Calculations on Rb2InH2(BH4) (P2_1/m, no. 11) with r²SCANh yield a calculated energy band gap of 1.57 eV.

With HSEsol, we obtain for PbAs2O6 (P-31m, no. 162) a calculated energy band gap of 4.05 eV.

Calculations on KSi2O3N (Ama2, no. 40) with PBE yield a calculated energy band gap of 4.09 eV.

Calculations on half-Heusler LuNiSb (F-43m) with HSE06 yield a calculated energy band gap of 0.34 eV.

With r2SCAN, we obtain for NiPdP4 (P2_1/c, no. 14) a calculated energy band gap of 0.00 eV.

Calculations on Si2OF6 (R-3, no. 148) with r2SCAN yield a calculated energy band gap of 8.15 eV.

Calculations on LiMnNiSi (F-43m, no. 216) with PBE yield a calculated energy band gap of 0.00 eV.

Calculations on Ca3Ir4Si4 (I-43m, no. 217) with PBE yield a calculated energy band gap of 0.00 eV.